First-principles data

1. substrate-free ZrO2 film with a thickness of 5 cation layers, cut parallel to the (111) plane of the polar Pca21 crystal, polar c axis, coverage of 3 HCl per 46 Å² on each face: LDA on r2SCAN+rVV10 geometries (remark: not checked against measurements; includes the effect of the field from its faces' net charge; it may have no barrier to the lower form; only metastable) excess energy per surface area (mean of both faces, relative to the crystal and free HCl at 0 K) -0.239 J/m², energy relative to the bulk monoclinic (P21/c) phase and free HCl at 0 K -28.2 meV per cation, energy change from the bare film (per HCl taken up, negative if favorable) -1.688 eV
2. substrate-free HfO2 film with a thickness of 5 cation layers, cut parallel to the (001) plane of the polar Pca21 crystal, polar axis [001], no adsorbates, faces labeled by the initial (as-cut) polarization direction: PBEsol on r2SCAN+rVV10 geometries (remark: not checked against measurements; the film left that phase as it relaxed, and what it became depends on the search) excess energy per surface area (mean of both faces, relative to the crystal) 1.645 J/m², energy relative to the bulk monoclinic (P21/c) phase 598.1 meV per cation, vacuum level at the polarization's positive face minus that at its negative face -0.02 eV